Simulation summary

- NbSr2O3N(100) surface (space group No. 63), top layer O, then Sr: DFT-r2SCAN surface energy σ 0.76 J/m²
- Ba2SrO3 (space group P-3m1), (10-11) surface, ending in half a plane of O over Ba, O and Sr: DFT-r2SCAN surface energy σ 0.66 J/m²
- BaMgMnF7 (space group P21/c), (010) surface, ending in F over F (out of 3 F), 2 F (out of 3 F) and Mg: r2SCAN+U surface energy σ 0.68 J/m²
- Cd2Ba2Sb3(010) surface (space group No. 12), top layer Cd2Ba2Sb3, then Cd2Ba2Sb3: r2SCAN+rVV10 surface energy σ 0.69 J/m²
- RhGaF6(10-14) surface (space group No. 148), top layer 2 F, then GaRhF2: DFT-r2SCAN surface energy σ 1.14 J/m²
- stannite Cu2HgGeS4 (space group I-42m), (110) surface, ending in half a plane of Cu over S: DFT-r2SCAN surface energy σ 0.57 J/m²
- Ca2YW2O8(AsO4) (space group I41/a), (116) surface, ending in O over O, O and O: DFT-r2SCAN surface energy σ 0.88 J/m²
- InNa3Cl6(10-11) surface (space group No. 163), top layer Cl, then Na: r2SCAN+rVV10 surface energy σ 0.31 J/m²